When an In atom (bonded to 6 O at 2.07 to 2.51 Å) in a-InGaZnO4 (cooling rate 3 K/ps) (defect-free, melt-quenched sample 2) is calculated with LAK on r²SCAN geometries (remark: such values missed their lab check, which had only other elements; a learned potential made the glass), the quadrupole coupling constant C_Q of ¹¹⁵In is -273 MHz.
We ran DFT (r2SCAN) on an In atom (bonded to 6 O; 2.58 Å from the defect) at interstitial H (charge +1; as a hydroxyl; nearest metals Zn at 2.2 Å, Zn at 2.5 Å, In at 2.6 Å, In at 2.8 Å and In at 2.8 Å) in a-InGaZnO (In:Ga:Zn = 1:1:2) (remark: such values missed their lab check, which had only other elements; a learned potential made the glass; the sign means little, as η is near 1) and found that its quadrupole coupling constant C_Q of ¹¹⁵In is 134 MHz and its asymmetry parameter η of the electric field gradient tensor is 0.98.
When an In atom (bonded to 6 O at 2.10 to 2.35 Å) in a-InGaZnO (In:Ga:Zn = 3:1:1) (defect-free, melt-quenched sample 2) is calculated with DFT (r2SCAN) (remark: such values missed their lab check, which had only other elements; a learned potential made the glass), the quadrupole coupling constant C_Q of ¹¹⁵In is -265 MHz and the asymmetry parameter η of the electric field gradient tensor is 0.56.
We ran LAK on r²SCAN geometries on an In atom (neighbours O at 2.14, 2.20, 2.21, 2.29 and 2.34 Å; H at 1.81 Å; nearest metal Zn at 2.96 Å; 1.81 Å from the defect) at interstitial H (charge -1; as H on metal; nearest metals In at 1.8 Å, In at 2.3 Å, In at 2.4 Å, Zn at 2.7 Å and In at 3.4 Å) in a-InGaZnO (In:Ga:Zn = 5:1:3) (remark: such values missed their lab check, which had only other elements; a learned potential made the glass; usually not the lowest form at this charge; includes a lasting rearrangement of the glass; the sign means little, as η is near 1) and found that its quadrupole coupling constant C_Q of ¹¹⁵In is 205 MHz and its asymmetry parameter η of the electric field gradient tensor is 0.92.
When an In atom (bonded to 6 O; 3.89 Å from the defect) at an O vacancy (charge 0; the missing O was bonded to 2 In and 1 Ga; nearest metals Ga at 1.6 Å, In at 1.7 Å, In at 2.2 Å, Zn at 3.8 Å and In at 3.9 Å) in amorphous In-Ga-Zn oxide (In:Ga:Zn = 2:1:1) is calculated with DFT (r2SCAN) (remark: such values missed their lab check, which had only other elements; a learned potential made the glass), the quadrupole coupling constant C_Q of ¹¹⁵In is 161 MHz and the asymmetry parameter η of the electric field gradient tensor is 0.66.
When an In atom (bonded to 6 O at 2.09 to 2.31 Å) in a-InGaZnO (In:Ga:Zn = 10:1:1) (defect-free, melt-quenched sample 1) is calculated with DFT (r2SCAN) (remark: such values missed their lab check, which had only other elements; a learned potential made the glass; the sign means little, as η is near 1), the quadrupole coupling constant C_Q of ¹¹⁵In is 59 MHz and the asymmetry parameter η of the electric field gradient tensor is 0.97.
We ran HSE06 on r²SCAN geometries on an In atom (with a share of the trapped electrons; neighbours O at 2.12, 2.19, 2.21 and 2.30 Å; nearest metal In at 2.99 Å; 3.92 Å from the defect) at interstitial H (charge -1; as a hydroxyl; nearest metals In at 2.6 Å, In at 2.7 Å, In at 2.7 Å, In at 3.2 Å and In at 3.2 Å) in amorphous In2O3 (remark: such values missed their lab check, which had only other elements; a learned potential made the glass; it may ionize in a larger cell; metals trap two of the electrons, and in HSE06 such forms are almost never as stable as charge +1; includes a lasting rearrangement of the glass) and found that its quadrupole coupling constant C_Q of ¹¹⁵In is 170 MHz and its asymmetry parameter η of the electric field gradient tensor is 0.79.
When an In atom (bonded to 5 O; 3.89 Å from the defect) at an O vacancy holding one H (charge +1; as H on metal; the missing O was bonded to 3 In; nearest metals In at 2.0 Å, In at 2.2 Å, In at 2.5 Å, Ga at 3.4 Å and In at 3.4 Å) in a-InGaO (In:Ga = 1:1) is calculated with DFT (r2SCAN) (remark: such values missed their lab check, which had only other elements; a learned potential made the glass), the quadrupole coupling constant C_Q of ¹¹⁵In is 223 MHz and the asymmetry parameter η of the electric field gradient tensor is 0.69.
When an In atom (bonded to 6 O at 2.18 to 2.35 Å) in amorphous In-Ga-Zn oxide (In:Ga:Zn = 3:1:2) (defect-free, quenched sample 6) is calculated with r²SCAN with semicore states (remark: such values missed their lab check, which had only other elements; a learned potential made the glass), the quadrupole coupling constant C_Q of ¹¹⁵In is 198 MHz.
We ran DFT (r2SCAN) on an In atom (bonded to 6 O and 1 H; to 6 O without the defect; 2.02 Å from the defect) at interstitial H (charge -1; as H on metal; nearest metals In at 1.8 Å, In at 2.0 Å, Ga at 2.8 Å, In at 3.1 Å and Zn at 3.2 Å) in amorphous In-Ga-Zn oxide (In:Ga:Zn = 2:2:1) (remark: such values missed their lab check, which had only other elements; a learned potential made the glass; usually not the lowest form at this charge) and found that its quadrupole coupling constant C_Q of ¹¹⁵In is 155 MHz and its asymmetry parameter η of the electric field gradient tensor is 0.55.
We ran DFT (r2SCAN) on an In atom (bonded to 5 O and 1 H; to 6 O without the defect; 2.40 Å from the defect) at interstitial H (charge -1; as H on metal; nearest metals Zn at 1.6 Å, In at 1.9 Å, In at 2.4 Å, In at 3.1 Å and In at 3.2 Å) in a-InGaZnO (In:Ga:Zn = 4:2:3) (remark: such values missed their lab check, which had only other elements; a learned potential made the glass; usually not the lowest form at this charge; includes a lasting rearrangement of the glass) and found that its quadrupole coupling constant C_Q of ¹¹⁵In is -212 MHz and its asymmetry parameter η of the electric field gradient tensor is 0.60.
We ran HSE06 on r²SCAN geometries on an In atom (bonded to 6 O at 2.07 to 2.54 Å) in a-InGaO (In:Ga = 3:1) (defect-free, melt-quenched sample 1) (remark: such values missed their lab check, which had only other elements; a learned potential made the glass; the sign means little, as η is near 1) and found that its quadrupole coupling constant C_Q of ¹¹⁵In is -213 MHz.